When ordered Ac2Se1.5S0.5Te (space group Cm) (under uniaxial strain of -0.5% in the [010] direction) is calculated with PBEsol, the theoretical E_gap is 1.84 eV.
We ran TASK on AlNbO4 (space group Pnc2) (remark: doubtful) and found that its CBM effective mass is 3.55 m_e.
When TiZrGe (space group I4/mmm) is calculated with PET-OMat-S (machine-learned potential), the min. optical phonon freq. at Γ (imag. as negative) is 116.7 cm-1.
When Ca2ZnHgAs2 (space group Cm) is calculated with r2SCAN, the maximum zone-centre vibrational frequency of the computational cell is 212.5 cm-1 and the ΔH_mix relative to CaZnAs (C2/m) and CaHgAs (C2/m) is -21.85 meV atom⁻¹.
We ran r2SCAN on IrMoV2 (space group P4/mmm) and found that its heat of formation is -0.37 eV atom⁻¹.
When ordered In0.5Al0.25Ga0.25S (space group C2) is calculated with WC, the hole conductivity effective mass (directional harmonic mean) is 0.490 m_e.
We ran OFR2 on L12 TiPd3 (space group Pm-3m) (+0.75% biaxial strain in the (111) plane) (remark: doubtful: the average over energy may be far from the value at the Fermi level itself, and can even change the other way) and found that its near-Fermi-level density of states (DOS, window half-width ≈ 0.2 eV) is 0.505 states/eV per atom.
We ran SCAN on ordered BeS0.5Se0.5 (space group P-4m2) (under 1.5 GPa) and found that its theoretical minimum direct band gap is 3.168 eV.
We ran WC on GePb2Te3 (space group P-3m1) and found that its theoretical minimum direct band gap is 0.541 eV.
When ordered Mg0.75Zn0.25O (space group R-3m) is calculated with r2SCAN, the direction-averaged lattice contribution to the thermal conductivity at room temperature is 12.72 W m-1 K-1, the κ_ph(300 K) perpendicular to the c axis is 15.93 W m-1 K-1, the κ_L,c(300 K) is 6.290 W m-1 K-1 and the average lattice thermal conductivity of the isotopically pure crystal at room temperature is 13.33 W m-1 K-1.
We ran r2SCAN on Hg5S2Se3 (space group I-4m2) and found that its volume is 28.1 Å^3/atom.
When AlTa3B8 (space group P6/mmm) is calculated with r2SCAN, the elastic stiffness c33 is 385.0 GPa, the elastic stiffness c44 is 117.1 GPa, the Poisson's ratio (Hill) is 0.243, the v_L (polycrystal) is 6.935 km/s, the transverse sound velocity v_t of the polycrystalline aggregate is 4.039 km/s and the Θ_D (elastic) is 640.9 K.
We ran Stillinger-Weber (force field) on ordered Hg0.5Zn0.5S (space group Cm) and found that its min. optical phonon freq. at Γ (imag. as negative) is 57.71 cm-1.
We ran AM05 on CrW2Ta (space group Imm2) and found that its heat of formation is 0.01 eV atom⁻¹.
When MgInZn2 (space group Cmmm) is calculated with PBEsol, the volume is 18.6 Å^3/atom.
We ran SCAN+rVV10 on Au5Cr (space group P2/m) (remark: not the ground state) and found that its net magnetization is 0.73 μ_B/atom.